DFT results

Formula & Symmetry & System & Theory & Result \\
\hline
(11-20) GaInAsP surface & R3m, No. 160 & - & r²SCAN & ionization energy 5.3 eV \\
Ga6Mn & P2_1/m, No. 11 & - & r²SCAN & formation energy 0.0 eV per atom \\
(21-30) Sc2GeN surface & P6_3/mmc, No. 194 & - & r2SCAN+rVV10 & work function 3.0 eV \\
clinopyroxene magnesium metagermanate & C2/c, No. 15 & - & AFQMC on cohesion (with the RPA's size correction) & cohesive energy by AFQMC 5.178 eV per atom; share of the cohesive energy that comes from correlation 36 % \\
Fe2Bi5O12 & C2/m, No. 12 & - & r2SCAN+U & density 8.65 g/cm³; energy above competing phases 57 meV/atom; states at Fermi level 0.27 per eV per atom \\
ZnCo2Ce & P6_3/mmc, No. 194 & - & r²SCAN & density 8.50 g/cm³; energy above competing phases 102 meV/atom; cohesive energy 3.85 eV/atom; states at Fermi level 1.07 per eV per atom \\
Rh3Fe & P6_3/mmc, No. 194 & - & r²SCAN & volume 13 Å³ per atom \\
SnBeAg2Te4 & I-4, No. 82 & light: 520, lifetime: 1, gap: HSE06, bands: semilocal & HSE06, with r2SCAN's spin-orbit correction & calculated band gap in the cell 0.93 eV \\